Simulation summary

Compound, Case, Theory, Remark, Result
Mn segregant at the N-terminated Mo(110)/WC-type TaN(0001) coincidence interface, "one solute atom per 1.05 nm², matched at 15:14 surface cells, rotated by 0.4°, TaN strained by 1.4% and -0.7%", RPBE, "the same calculation in r2SCAN missed its lab check; an idealized interface, with no sites tried inside the TaN; the fracture surfaces are metastable", "Rice-Wang change in work of separation per solute atom, solute on the Mo fracture surface (negative if embrittling) -0.55 eV"
Ru replacing Si at the (114)[11̄0] STGB in C11b MoSi₂, one solute atom per 0.81 nm², r2SCAN, not checked against measurements; may not be fully relaxed; the host has moments that may be an artifact; the fracture surfaces are metastable, "Δ(2γ_int) per solute atom in the Rice-Wang model, solute in the as-cleaved position (negative = embrittling) 1.91 eV; change in ideal work of separation per area, solute remaining where cleavage leaves it 0.38 J/m^2; surface segregation energy from a substitutional site in bulk MoSi₂, solute left at its as-cleaved site (negative if bound) -2.15 eV"
Co at the coincidence interface of Mo(110) with N-terminated wurtzite AlN(000-1), "one solute atom per 0.84 nm², matched at 6:5 surface cells, rotated by 19.5°, AlN strained by 1.4% and -0.6%", r2SCAN, "this method missed its lab check; an idealized interface, with no sites tried inside the AlN", "Rice-Wang change in work of separation per solute atom, solute on the Mo fracture surface (negative if embrittling) 0.08 eV; Δ(2γ_int), solute on the Mo fracture surface 0.02 J/m^2"
Cu(111)/Si-terminated 3C-SiC(111) coincidence interface containing Pt, "one solute atom per 0.72 nm², matched at 13:9 surface cells, rotated by 13.9°, SiC strained by -1.4% and -1.4%", r2SCAN, "this method missed its lab check; an idealized interface, with no sites tried inside the SiC; the conductor would break within itself first; includes a transfer of charge that parted faces wouldn't have", "Rice-Wang strengthening energy per solute atom (positive = strengthening, negative = embrittling), solute remaining on the SiC surface -0.14 eV; change in work of separation per unit area, solute on the SiC fracture surface -0.03 J/m^2"
Mn at the coincidence interface of Rh(111) with two sheets of graphene, "one solute atom per 0.81 nm², matched at 13:16 surface cells, rotated by 13.9°, graphene strained by -1.6% and -1.6%", RPBE+D4, "the same calculation in r2SCAN missed its lab check; an idealized interface, with no sites tried inside the graphene; its dispersion energy is unsure; its electronic state is unsure", Rice-Wang work-of-separation change ΔW_sep per segregated atom ending up on the exposed graphene (positive if strengthening) 4.13 eV
Ta at the fcc Cu Σ17(410)[001] symmetric tilt grain boundary, one solute atom per 0.79 nm², r2SCAN, only its sign was checked against measurements, "Δ(2γ_int) per solute atom in the Rice-Wang model, solute in the as-cleaved position (negative = embrittling) 1.65 eV; change in ideal work of separation per area, solute remaining where cleavage leaves it 0.33 J/m^2"
Ga segregated to the coincidence interface between Mo(110) and Ru(0001), "one solute atom per 1.05 nm², matched at 15:16 surface cells, rotated by 24.7°, Ru strained by 3% and 0.9%", r2SCAN, "this method missed its lab check; an idealized interface, with no sites tried inside the Ru", "Rice-Wang change in work of separation per solute atom, solute on the Ru fracture surface (negative if embrittling) -0.29 eV; Δ(2γ_int), solute on the Ru fracture surface -0.04 J/m^2"
Ge at the Ir(111)/α-quartz SiO₂(0001) coincidence interface with O-terminated SiO₂, "one solute atom per 0.83 nm², matched at 13:4 surface cells, rotated by 13.9°, SiO2 strained by -0.4% and -0.4%", PBEsol, "the same calculation in r2SCAN missed its lab check; an idealized interface, with no sites tried inside the SiO2; the partner has distorted; may depend strongly on the coverage; the fracture surfaces are metastable; the bare oxygen-rich face may have a lower form", "Rice-Wang change in work of separation per solute atom, solute on the Ir fracture surface (negative if embrittling) -0.05 eV"
Zr segregant at the coincidence interface between Ir(111) and β-Si₃N₄(0001), "one solute atom per 1.60 nm², matched at 25:3 surface cells, rotated by 30°, Si3N4 strained by 3.2% and 3.2%", PBEsol, "the same calculation in r2SCAN missed its lab check; an idealized interface, with no sites tried inside the Si3N4; the fracture surfaces are metastable", "Rice-Wang change in work of separation per solute atom, solute on the Ir fracture surface (negative if embrittling) 1.20 eV"
substitutional Al on a Mo site at the tetragonal MoSi₂(110)/bilayer-graphene coincidence interface, "one solute atom per 0.71 nm², matched at 4:13 surface cells, rotated by 13.9°, graphene strained by 2.1% and 1.8%", rev-vdW-DF2, "the same calculation in r2SCAN missed its lab check; an idealized interface, with no sites tried inside the graphene", "Rice-Wang strengthening energy per solute atom (positive = strengthening, negative = embrittling), solute remaining on the MoSi₂ surface -0.12 eV"
In substituting for Al at the Σ5 (310)[001] symmetric tilt grain boundary in θ-CuAl2, one solute atom per 0.91 nm², r2SCAN, not checked against measurements, "Δ(2γ_int) per solute atom in the Rice-Wang model, solute in the as-cleaved position (negative = embrittling) -0.47 eV; change in ideal work of separation per area, solute remaining where cleavage leaves it -0.08 J/m^2; surface segregation energy from a substitutional site in bulk CuAl₂, solute left at its as-cleaved site (negative if bound) -0.82 eV"
Y at the Σ7 (321)[-111] symmetric tilt grain boundary in bcc Mo, one solute atom per 0.93 nm², PBEsol, only its sign in r2SCAN was checked against measurements, "Δ(2γ_int) per solute atom in the Rice-Wang model, solute in the as-cleaved position (negative = embrittling) -0.83 eV"
interstitial N at the coincidence interface of B20 CoSi(001) with O-terminated α-quartz SiO2(0001), "one solute atom per 1.54 nm², matched at 8:7 surface cells, rotated by 0°, SiO2 strained by 2.9% and 1.8%", r2SCAN, "this method missed its lab check; an idealized interface, with no sites tried inside the SiO2; the partner has distorted; r2SCAN probably overstates its magnetism; the host has moments that may be an artifact; the interface was relaxed in a higher electronic state; the fracture surfaces are metastable; the conductor would break within itself first; the bare oxygen-rich face may have a lower form", "Rice-Wang strengthening energy per solute atom (positive = strengthening, negative = embrittling), solute remaining on the CoSi surface -0.35 eV; change in work of separation per unit area, solute on the CoSi fracture surface -0.04 J/m^2"
Ru substituting for Al at the coincidence interface of Al3Sc(111) with Ru(0001), "one solute atom per 0.87 nm², matched at 3:13 surface cells, rotated by 16.1°, Ru strained by 2.7% and 2.7%", RPBE, "the same calculation in r2SCAN missed its lab check; an idealized interface, with no sites tried inside the Ru; the conductor would break within itself first", "Rice-Wang strengthening energy per solute atom (positive = strengthening, negative = embrittling), solute remaining on the Al₃Sc surface 0.39 eV"
Ge at the Σ5 (310)[001] symmetric tilt grain boundary in fcc Ir, one solute atom per 0.94 nm², PBEsol, only its sign in r2SCAN was checked against measurements, "change in Griffith work of interfacial separation per solute atom (Rice-Wang, negative if embrittling), solute at the energetically preferred site on either fracture surface -1.74 eV"
B substituting for Si at the coincidence interface of tetragonal MoSi₂(110) with N-terminated TiN(111), "one solute atom per 0.71 nm², matched at 4:9 surface cells, rotated by 0.1°, TiN strained by 0.9% and 0.6%", PBEsol, "the same calculation in r2SCAN missed its lab check; an idealized interface, with no sites tried inside the TiN; the fracture surfaces are metastable", "Rice-Wang strengthening energy per solute atom (positive = strengthening, negative = embrittling), solute remaining on the TiN surface -2.03 eV"
Mn substituting for Si at the coincidence interface of tetragonal MoSi2(110) with Ta-terminated WC-type TaN(0001), "one solute atom per 0.71 nm², matched at 4:9 surface cells, rotated by 0.1°, TaN strained by 2.8% and 2.5%", r2SCAN, "this method missed its lab check; an idealized interface, with no sites tried inside the TaN; the host has moments that may be an artifact; the conductor would break within itself first", "Rice-Wang strengthening energy per solute atom (positive = strengthening, negative = embrittling), solute remaining on the MoSi₂ surface -0.33 eV; change in work of separation per unit area, solute on the MoSi₂ fracture surface -0.07 J/m^2"
interstitial Al at the Σ5 (210)[001] symmetric tilt grain boundary in rock-salt TiN, one solute atom per 0.80 nm², RPBE, not checked against measurements, "change in Griffith work of interfacial separation per solute atom (Rice-Wang, negative if embrittling), solute at the energetically preferred site on either fracture surface -1.01 eV"
W substituting for Ni at the coincidence interface of NiAl(110) with bcc Ta(110), "one solute atom per 0.70 nm², matched at 2:3 surface cells, rotated by 0°, Ta strained by 0.1% and 0.1%", RPBE, "the same calculation in r2SCAN missed its lab check; an idealized interface, with no sites tried inside the Ta; the conductor would break within itself first", "Rice-Wang change in work of separation per solute atom, solute on the Ta fracture surface (negative if embrittling) 1.20 eV"
Cu substituting for Al at the Σ5 (210)[001] symmetric tilt grain boundary in RuAl with the CsCl structure, one solute atom per 1.19 nm², r2SCAN, not checked against measurements; the host has moments that may be an artifact, "Δ(2γ_int) per solute atom in the Rice-Wang model, solute in the as-cleaved position (negative = embrittling) 0.35 eV; change in ideal work of separation per area, solute remaining where cleavage leaves it 0.05 J/m^2; surface segregation energy from a substitutional site in bulk RuAl, solute left at its as-cleaved site (negative if bound) -0.16 eV"
F at the Σ5 symmetric tilt grain boundary on the (310) plane with [001] tilt axis in fcc Al, one solute atom per 1.01 nm², PBEsol, only its sign in r2SCAN was checked against measurements, "change in Griffith work of interfacial separation per solute atom (Rice-Wang, negative if embrittling), solute at the energetically preferred site on either fracture surface -1.41 eV"
Re at the coincidence interface of Mo(110) with Ti(0001), "one solute atom per 1.05 nm², matched at 15:14 surface cells, rotated by 0.4°, Ti strained by 1.4% and -0.6%", r2SCAN, "this method missed its lab check; an idealized interface, with no sites tried inside the Ti; the partner has distorted; a lower, rearranged form isn't counted; may depend strongly on the coverage; the host has moments that may be an artifact", "Rice-Wang change in work of separation per solute atom, solute on the Ti fracture surface (negative if embrittling) 2.29 eV; Δ(2γ_int), solute on the Ti fracture surface 0.35 J/m^2"
Zr segregant at the Ti-terminated Ir(111)/TiN(111) coincidence interface, "one solute atom per 1.02 nm², matched at 16:13 surface cells, rotated by 13.9°, TiN strained by 0.8% and 0.8%", r2SCAN, "this method missed its lab check; an idealized interface, with no sites tried inside the TiN; the conductor would break within itself first", "Rice-Wang change in work of separation per solute atom, solute on the Ir fracture surface (negative if embrittling) -0.70 eV; Δ(2γ_int), solute on the Ir fracture surface -0.11 J/m^2"
Ag substituting for Cu at the coincidence interface of Al-terminated θ-CuAl2(001) with two sheets of graphene, "one solute atom per 1.08 nm², matched at 3:20 surface cells, rotated by 15°, graphene strained by 3.5% and -0.4%", rev-vdW-DF2, "the same calculation in r2SCAN missed its lab check; an idealized interface, with no sites tried inside the graphene", "Rice-Wang strengthening energy per solute atom (positive = strengthening, negative = embrittling), solute remaining on the CuAl₂ surface 0.04 eV"